First-principles data

formula; system; functional; remark; result
the reaction N(CH3)2* → CH3NCH2* + H* on Si-terminated MnP-type RhSi(011) (axes b < a < c); -; harmonic transition-state theory on optB88-vdW//rev-vdW-DF2; the same calculation in rev-vdW-DF2 missed its lab check on barriers; "log10 of the forward rate constant in s⁻¹ at 200 °C 4.6; log10 of the forward rate constant in s⁻¹ at 300 °C 5.9; log10 of the forward rate constant in s⁻¹ at 400 °C 6.9; 300 °C reverse rate constant per site at unit coverages, log10(k/s⁻¹) 10.1"
dissociation of adsorbed AlHI2 into adsorbed AlI2 and H on Cu(111); -; harmonic transition-state theory on RPBE//rev-vdW-DF2; -; "log10 of the forward rate constant in s⁻¹ at 200 °C 13.0; log10 of the forward rate constant in s⁻¹ at 300 °C 13.1; log10 of the forward rate constant in s⁻¹ at 400 °C 13.1; 300 °C reverse rate constant per site at unit coverages, log10(k/s⁻¹) 11.7; base-10 logarithm of the reactive sticking coefficient at 300 °C 0.0"
Ta(NH3)Br4* → Ta(NH3)Br3* + Br* on the N-terminated ε-TaN(10-11) surface; -; harmonic transition-state theory on rev-vdW-DF2; this method missed its lab check on barriers; "log10 of the forward rate constant in s⁻¹ at 200 °C 12.2; log10 of the forward rate constant in s⁻¹ at 300 °C 12.2; log10 of the forward rate constant in s⁻¹ at 400 °C 12.2; 300 °C reverse rate constant per site at unit coverages, log10(k/s⁻¹) 0.2"
dissociation of adsorbed CH3CN into adsorbed CH2CN and H on Co(0001); -; harmonic transition-state theory on optB88-vdW//rev-vdW-DF2; the same calculation in rev-vdW-DF2 missed its lab check on barriers; "log10 of the forward rate constant in s⁻¹ at 200 °C 4.1; log10 of the forward rate constant in s⁻¹ at 300 °C 5.6; log10 of the forward rate constant in s⁻¹ at 400 °C 6.7; 300 °C reverse rate constant per site at unit coverages, log10(k/s⁻¹) 8.3; base-10 logarithm of the reactive sticking coefficient at 300 °C 0.0"
Ti(NH2)I3(a) → Ti(NH2)I2(a) + I(a) on TiN(100)-N/Ti; -; harmonic transition-state theory on rev-vdW-DF2; "this method missed its lab check on barriers; no saddle was found on the path"; "log10 of the forward rate constant in s⁻¹ at 200 °C 6.5; log10 of the forward rate constant in s⁻¹ at 300 °C 7.9; log10 of the forward rate constant in s⁻¹ at 400 °C 8.8; 300 °C reverse rate constant per site at unit coverages, log10(k/s⁻¹) 12.8"
step Al(N(CH3)3)* → Al* + N(CH3)3* on the (110) face of CoAl, Al/Co-terminated; -; harmonic transition-state theory on optB88-vdW//rev-vdW-DF2; the same calculation in rev-vdW-DF2 missed its lab check on barriers; "log10 of the forward rate constant in s⁻¹ at 200 °C 3.4; log10 of the forward rate constant in s⁻¹ at 300 °C 5.2; log10 of the forward rate constant in s⁻¹ at 400 °C 6.4; 300 °C reverse rate constant per site at unit coverages, log10(k/s⁻¹) 9.5"
reaction Ru(EtCp)2* → Ru(cyclo[C(CHCH3)CHCHCHCH])(EtCp)* + H* on Ru(0001); -; harmonic transition-state theory on rev-vdW-DF2; this method missed its lab check on barriers; "log10 of the forward rate constant in s⁻¹ at 200 °C 10.0; log10 of the forward rate constant in s⁻¹ at 300 °C 10.5; log10 of the forward rate constant in s⁻¹ at 400 °C 10.9; 300 °C reverse rate constant per site at unit coverages, log10(k/s⁻¹) -7.9; base-10 logarithm of the reactive sticking coefficient at 300 °C 0.0"
splitting of adsorbed CO into adsorbed carbon and oxygen atoms on the iridium (111) surface already carrying 3.9 carbon atoms per square nanometer; 1.03 nm² cell; harmonic transition-state theory on rev-vdW-DF2; "this method missed its lab check on clean surfaces' barriers; the barrier may be too high, as the path starts above the reactants' lowest state; the search may have missed a lower arrangement of the layer"; "log10 of the forward rate constant in s⁻¹ at 200 °C -28.2; log10 of the forward rate constant in s⁻¹ at 300 °C -21.2; log10 of the forward rate constant in s⁻¹ at 400 °C -16.2; 300 °C reverse rate constant per site at unit coverages, log10(k/s⁻¹) 0.1; base-10 logarithm of the reaction probability per incident gas molecule at 300 °C, if not blocked by the layer -19.9"
reaction Al(CH3CH(CH2)CH3)* → Al* + CH3CH(CH2)CH3* on Al-terminated θ-CuAl2(001); -; harmonic transition-state theory on r2SCAN+rVV10//rev-vdW-DF2; "the same calculation in rev-vdW-DF2 missed its lab check on barriers; the saddle has no imaginary mode on a rigid slab"; "log10 of the forward rate constant in s⁻¹ at 200 °C 7.4; log10 of the forward rate constant in s⁻¹ at 300 °C 8.2; log10 of the forward rate constant in s⁻¹ at 400 °C 8.8; 300 °C reverse rate constant per site at unit coverages, log10(k/s⁻¹) 8.1"
elementary step H2O* → OH* + H* on the Si termination of tetragonal MoSi2(112) at 7.3 nm⁻² O precoverage; 1.24 nm² cell; harmonic transition-state theory on r2SCAN+rVV10//rev-vdW-DF2; "the same calculation in rev-vdW-DF2 missed its lab check on clean surfaces' barriers; the surface itself rearranges; the layer rearranges into a lower form than its reference; the layer has a lower arrangement that the search missed; the barrier may be too high, as the path starts above the reactants' lowest state; counts from the reactant's rearranged layer; the top may be too high, as its layer is in a higher form than the reactant's; may include a further rebuilding of the surface"; "log10 of the forward rate constant in s⁻¹ at 200 °C 4.0; log10 of the forward rate constant in s⁻¹ at 300 °C 5.7; log10 of the forward rate constant in s⁻¹ at 400 °C 6.8; 300 °C reverse rate constant per site at unit coverages, log10(k/s⁻¹) -9.3"
reaction Zr(CH2)* → Zr* + CH2* on Si-terminated ZrSi2(021) (axes c < a < b); -; harmonic transition-state theory on r2SCAN+rVV10//rev-vdW-DF2; the same calculation in rev-vdW-DF2 missed its lab check on barriers; "log10 of the forward rate constant in s⁻¹ at 200 °C 3.0; log10 of the forward rate constant in s⁻¹ at 300 °C 4.8; log10 of the forward rate constant in s⁻¹ at 400 °C 6.0; 300 °C reverse rate constant per site at unit coverages, log10(k/s⁻¹) 4.4"
surface reaction SiF* + H* → HF* + Si* on the Rh(211) surface; -; harmonic transition-state theory on rev-vdW-DF2; this method missed its lab check on barriers; "common logarithm of the rate constant of the forward reaction in s⁻¹ per site, at 200 °C and unit coverages -7.0; common logarithm of the rate constant of the forward reaction in s⁻¹ per site, at 300 °C and unit coverages -3.5; common logarithm of the rate constant of the forward reaction in s⁻¹ per site, at 400 °C and unit coverages -1.0; 300 °C reverse rate constant per site at unit coverages, log10(k/s⁻¹) 10.3"
dissociation of adsorbed CHNH2 into adsorbed CHNH and H on Mo(321); -; harmonic transition-state theory on rev-vdW-DF2; this method missed its lab check on barriers; "log10 of the forward rate constant in s⁻¹ at 200 °C 6.4; log10 of the forward rate constant in s⁻¹ at 300 °C 7.5; log10 of the forward rate constant in s⁻¹ at 400 °C 8.3; 300 °C reverse rate constant per site at unit coverages, log10(k/s⁻¹) -3.2"
H loss from adsorbed Si3H8 to give SiH3SiHSiH3* and H* on the Ni/Si termination of NiSi(111) in the presence of preadsorbed Si (2.6 atoms nm⁻²); 1.16 nm² cell; harmonic transition-state theory on rev-vdW-DF2; this method missed its lab check on clean surfaces' barriers; "log10 of the forward rate constant in s⁻¹ at 200 °C 9.9; log10 of the forward rate constant in s⁻¹ at 300 °C 10.2; log10 of the forward rate constant in s⁻¹ at 400 °C 10.4; 300 °C reverse rate constant per site at unit coverages, log10(k/s⁻¹) 3.7; base-10 logarithm of the reactive sticking coefficient at 300 °C -1.9"
reaction AlH(CH3CH(CH3)O)* → AlH* + CH3CH(CH3)O* on Al-terminated γ-TiAl(110); -; harmonic transition-state theory on optB88-vdW//rev-vdW-DF2; the same calculation in rev-vdW-DF2 missed its lab check on barriers; "log10 of the forward rate constant in s⁻¹ at 200 °C 6.8; log10 of the forward rate constant in s⁻¹ at 300 °C 7.8; log10 of the forward rate constant in s⁻¹ at 400 °C 8.4; 300 °C reverse rate constant per site at unit coverages, log10(k/s⁻¹) 9.4"
reaction Ni(dmap)2* → Ni(dmap)* + dmap* on Al/Ni-terminated NiAl(110); dmap: 1-dimethylamino-2-propoxide; harmonic transition-state theory on rev-vdW-DF2; "this method missed its lab check on barriers; the barrier may be far too high, as the path may not begin at the reactant's lowest pose; DFT didn't follow the whole path"; "log10 of the forward rate constant in s⁻¹ at 200 °C 4.5; log10 of the forward rate constant in s⁻¹ at 300 °C 5.8; log10 of the forward rate constant in s⁻¹ at 400 °C 6.8; 300 °C reverse rate constant per site at unit coverages, log10(k/s⁻¹) -6.3; base-10 logarithm of the reactive sticking coefficient at 300 °C 0.0"
W(C6H6)2(a) → W(C6H6)(a) + C6H6(a) at the Si-terminated WSi2(112) surface, tetragonal polymorph; -; harmonic transition-state theory on RPBE//rev-vdW-DF2; "the path may rise further; the barrier may be far too high, as the path may not begin at the reactant's lowest pose; only an estimate, as no saddle converged"; "log10 of the forward rate constant in s⁻¹ at 200 °C -4.3; log10 of the forward rate constant in s⁻¹ at 300 °C -1.1; log10 of the forward rate constant in s⁻¹ at 400 °C 1.1; 300 °C reverse rate constant per site at unit coverages, log10(k/s⁻¹) -28.3; base-10 logarithm of the reactive sticking coefficient at 300 °C -19.9"
reaction SiOCH3* → CH3O* + Si* on Si-terminated HfSi(210) (axes b < c < a); -; harmonic transition-state theory on rev-vdW-DF2; this method missed its lab check on barriers; "log10 of the forward rate constant in s⁻¹ at 200 °C 8.8; log10 of the forward rate constant in s⁻¹ at 300 °C 9.6; log10 of the forward rate constant in s⁻¹ at 400 °C 10.2; 300 °C reverse rate constant per site at unit coverages, log10(k/s⁻¹) 6.2"
the reaction Ta(cyclo[CCHCHCHCH])(CO)4* → Ta(CO)4* + cyclo[CCHCHCHCH]* on Si-terminated TaSi2(10-12); -; harmonic transition-state theory on rev-vdW-DF2; "this method missed its lab check on barriers; the surface itself rearranges; the barrier may be far too high, as the path may not begin at the reactant's lowest pose"; "log10 of the forward rate constant in s⁻¹ at 200 °C 5.6; log10 of the forward rate constant in s⁻¹ at 300 °C 7.5; log10 of the forward rate constant in s⁻¹ at 400 °C 8.7; 300 °C reverse rate constant per site at unit coverages, log10(k/s⁻¹) 2.1"
C2H5(a) → C2H4(a) + H(a) on CoSi2(110)-Co/Si; -; harmonic transition-state theory on rev-vdW-DF2; "this method missed its lab check on barriers; the barrier may be too low, as DFT didn't follow the whole path"; "log10 of the forward rate constant in s⁻¹ at 200 °C 6.1; log10 of the forward rate constant in s⁻¹ at 300 °C 7.2; log10 of the forward rate constant in s⁻¹ at 400 °C 8.0; 300 °C reverse rate constant per site at unit coverages, log10(k/s⁻¹) 6.2"
the reaction SiCl2I* → SiCl2* + I* on Si/Ti-terminated C54-TiSi2(131) (axes a < b < c); -; harmonic transition-state theory on rev-vdW-DF2; this method missed its lab check on barriers; "log10 of the forward rate constant in s⁻¹ at 200 °C 6.9; log10 of the forward rate constant in s⁻¹ at 300 °C 7.9; log10 of the forward rate constant in s⁻¹ at 400 °C 8.6; 300 °C reverse rate constant per site at unit coverages, log10(k/s⁻¹) -0.1"
the reaction IrH(PF3)4* → IrH(PF3)3* + PF3* on Si-terminated IrSi(011) (axes b < a < c); -; harmonic transition-state theory on optB88-vdW//rev-vdW-DF2; "the same calculation in rev-vdW-DF2 missed its lab check on barriers; no saddle, as the path falls straight to the products"; "log10 of the forward rate constant in s⁻¹ at 200 °C 8.7; log10 of the forward rate constant in s⁻¹ at 300 °C 9.4; log10 of the forward rate constant in s⁻¹ at 400 °C 9.9; 300 °C reverse rate constant per site at unit coverages, log10(k/s⁻¹) -6.1; base-10 logarithm of the reactive sticking coefficient at 300 °C -0.2"
AlHI2(a) → AlHI(a) + I(a) on RhAl(110)-Al/Rh; -; harmonic transition-state theory on optB88-vdW//rev-vdW-DF2; "the same calculation in rev-vdW-DF2 missed its lab check on barriers; a bond is so stretched that an adsorbate may be little more than its pieces"; "log10 of the forward rate constant in s⁻¹ at 200 °C 11.4; log10 of the forward rate constant in s⁻¹ at 300 °C 11.5; log10 of the forward rate constant in s⁻¹ at 400 °C 11.6; 300 °C reverse rate constant per site at unit coverages, log10(k/s⁻¹) 7.8"
decomposition of adsorbed CHCO to adsorbed CH and adsorbed CO on the Pt(111) surface; -; harmonic transition-state theory on rev-vdW-DF2; this method missed its lab check on barriers; "log10 of the forward rate constant in s⁻¹ at 200 °C 6.0; log10 of the forward rate constant in s⁻¹ at 300 °C 7.4; log10 of the forward rate constant in s⁻¹ at 400 °C 8.3; 300 °C reverse rate constant per site at unit coverages, log10(k/s⁻¹) -1.9"